Within r2SCAN, a neutral Ru-on-Ta antisite in Ta2W2Ru (I4/mmm) (25-atom cell, from the pure elements) is found to have a formation energy E_f of 1.28 eV.